crystal	theory	remark	result
junction between ZnTe and MgS, coherently strained to (001)-oriented Zn0.03Cd0.97S	HSE06 with spin–orbit coupling	-	electron barrier from ZnTe into MgS -0.242 eV; hole barrier from ZnTe into MgS 2.54 eV; computed bandgap of ZnTe 2.02 eV; computed bandgap of MgS 4.32 eV
junction between β-In0.5Ga1.5O3 and β-Al0.5In0.25Ga1.25O3, coherently strained to (−201)-oriented β-In0.25Ga1.75O3	a dielectric-dependent hybrid with spin–orbit coupling	-	electron barrier from β-In0.5Ga1.5O3 into β-Al0.5In0.25Ga1.25O3 0.393 eV; computed bandgap of β-In0.5Ga1.5O3 4.54 eV; computed bandgap of β-Al0.5In0.25Ga1.25O3 5.01 eV
PbSn0.75Ti0.25O3/CaHfO3 on PbSn0.75Ti0.25O3(001)	a dielectric-dependent hybrid with spin–orbit coupling	this method failed a lab check: barrier for electrons	electron barrier from PbSn0.75Ti0.25O3 into CaHfO3 2.36 eV
junction between In0.5Ga0.5As0.9375Sb0.0625 and Al0.9375Ga0.0625As0.625Sb0.375, coherently strained to (001)-oriented InP	HSE06 with spin–orbit coupling	-	electron barrier from In0.5Ga0.5As0.9375Sb0.0625 into Al0.9375Ga0.0625As0.625Sb0.375 0.823 eV; hole barrier from In0.5Ga0.5As0.9375Sb0.0625 into Al0.9375Ga0.0625As0.625Sb0.375 0.136 eV; computed bandgap of In0.5Ga0.5As0.9375Sb0.0625 0.562 eV; computed bandgap of Al0.9375Ga0.0625As0.625Sb0.375 1.52 eV
In0.5625Ga0.4375As/In0.25Al0.75As on InP(001)	HSE06 with spin–orbit coupling	-	electron barrier from In0.5625Ga0.4375As into In0.25Al0.75As 0.817 eV; hole barrier from In0.5625Ga0.4375As into In0.25Al0.75As 0.335 eV; computed bandgap of In0.5625Ga0.4375As 0.601 eV; computed bandgap of In0.25Al0.75As 1.75 eV
junction between In0.8125Ga0.1875As and In0.5Al0.5As, coherently strained to (001)-oriented InAs	HSE06 with spin–orbit coupling	-	electron barrier from In0.8125Ga0.1875As into In0.5Al0.5As 0.597 eV; hole barrier from In0.8125Ga0.1875As into In0.5Al0.5As 0.168 eV; computed bandgap of In0.8125Ga0.1875As 0.262 eV; computed bandgap of In0.5Al0.5As 1.03 eV
junction between In0.5625Al0.4375As and GaAs0.0625Sb0.9375, coherently strained to (001)-oriented InP	HSE06 with spin–orbit coupling	-	electron barrier from In0.5625Al0.4375As into GaAs0.0625Sb0.9375 0.435 eV; hole barrier from In0.5625Al0.4375As into GaAs0.0625Sb0.9375 -1.04 eV; computed bandgap of In0.5625Al0.4375As 1.29 eV; computed bandgap of GaAs0.0625Sb0.9375 0.688 eV
junction between β-Ga2O3 and β-Al1.5Ga0.5O3, coherently strained to (010)-oriented β-Al0.5Ga1.5O3	a dielectric-dependent hybrid with spin–orbit coupling	-	electron barrier from β-Ga2O3 into β-Al1.5Ga0.5O3 1.49 eV; computed bandgap of β-Ga2O3 5.16 eV; computed bandgap of β-Al1.5Ga0.5O3 6.78 eV
junction between In0.4375Ga0.5625As and In0.125Al0.875As0.6875Sb0.3125, coherently strained to (001)-oriented In0.9125Al0.0875As	HSE06 with spin–orbit coupling	-	electron barrier from In0.4375Ga0.5625As into In0.125Al0.875As0.6875Sb0.3125 0.941 eV; hole barrier from In0.4375Ga0.5625As into In0.125Al0.875As0.6875Sb0.3125 0.173 eV; computed bandgap of In0.4375Ga0.5625As 0.262 eV; computed bandgap of In0.125Al0.875As0.6875Sb0.3125 1.38 eV
junction between Si0.78125Ge0.21875 and Ge, coherently strained to (110)-oriented Si0.5Ge0.5	HSE06 with spin–orbit coupling	-	electron barrier from Si0.78125Ge0.21875 into Ge 0.269 eV; hole barrier from Si0.78125Ge0.21875 into Ge -0.708 eV; computed bandgap of Si0.78125Ge0.21875 0.988 eV; computed bandgap of Ge 0.548 eV
GaAs/AlP on Al0.5Ga0.5P(110)	HSE06 with spin–orbit coupling	-	electron barrier from GaAs into AlP -0.334 eV; hole barrier from GaAs into AlP 1.39 eV; computed bandgap of GaAs 1.17 eV; computed bandgap of AlP 2.22 eV
Al0.8125Ga0.1875As0.8125Sb0.1875/MgS on GaAs(110)	HSE06 with spin–orbit coupling	this method failed a lab check: barrier for electrons	electron barrier from Al0.8125Ga0.1875As0.8125Sb0.1875 into MgS 0.305 eV
junction between AgNbO3 and LaScO3, coherently strained to (001)-oriented GdScO3	a dielectric-dependent hybrid with spin–orbit coupling	this method failed a lab check: barrier for electrons	electron barrier from AgNbO3 into LaScO3 3.13 eV
junction between GaSb and AlAs0.5Sb0.5, coherently strained to (001)-oriented In0.55Ga0.45As	HSE06 with spin–orbit coupling	-	electron barrier from GaSb into AlAs0.5Sb0.5 -0.0240 eV; hole barrier from GaSb into AlAs0.5Sb0.5 0.940 eV; computed bandgap of GaSb 0.650 eV; computed bandgap of AlAs0.5Sb0.5 1.57 eV
junction between Zn0.125Cd0.875Se and Cd0.375Mg0.625Se, coherently strained to (001)-oriented Zn0.25Cd0.75Se	HSE06 with spin–orbit coupling	-	electron barrier from Zn0.125Cd0.875Se into Cd0.375Mg0.625Se 0.670 eV; hole barrier from Zn0.125Cd0.875Se into Cd0.375Mg0.625Se 0.476 eV; computed bandgap of Zn0.125Cd0.875Se 1.44 eV; computed bandgap of Cd0.375Mg0.625Se 2.58 eV
PbZr0.25Ti0.75O3/NaTa0.5Sb0.5O3 on Ba0.5Pb0.5TiO3(001)	a dielectric-dependent hybrid with spin–orbit coupling	this method failed a lab check: barrier for electrons	electron barrier from PbZr0.25Ti0.75O3 into NaTa0.5Sb0.5O3 0.852 eV